r²SCAN gives the Ba-Pd compound BaPd (space group Pnma, no. 62) a N(E_F) of 0.16 per eV per atom.
r²SCAN predicts that the Y-Rh-Ga compound Y4Rh4Ga (space group C2/m, no. 12) has a N(E_F) of 0.52 per eV per atom.
r²SCAN predicts that CaCo2GeAs (space group I4mm, no. 107) has a N(E_F) of 0.48 per eV per atom.
r2SCAN+rVV10 gives As4Te3 (space group R-3m, no. 166) a N(E_F) of 0.054 per eV per atom.
r²SCAN gives the Nb-Mo-Pt compound NbMoPt14 (space group P4/mmm, no. 123) a N(E_F) of 0.82 per eV per atom.
r²SCAN predicts that EuSn(PO4)2 (space group C2/m, no. 12) has a N(E_F) of 0.099 per eV per atom.
r²SCAN predicts that the Sr-Ga-Al compound Sr3Ga2Al4 (space group P-6m2, no. 187) has a N(E_F) of 0.35 per eV per atom.
r²SCAN predicts that Ir2Sn3 (space group P63/mmc) has a N(E_F) of 0.32 per eV per atom.
r²SCAN predicts that V6CrAl2 (space group P-3m1) has a N(E_F) of 0.84 per eV per atom.
r²SCAN gives the Pt-Al-Sn compound Pt5AlSn (space group P4/mmm, no. 123) a N(E_F) of 0.43 per eV per atom.
r²SCAN gives Rh3Pt3B2 (rhodium platinum boride) (space group Cmcm, no. 63) a N(E_F) of 0.65 per eV per atom.
r²SCAN predicts that CaCu8Sb4 (calcium copper antimonide) (space group I4/m, no. 87) has a N(E_F) of 0.29 per eV per atom.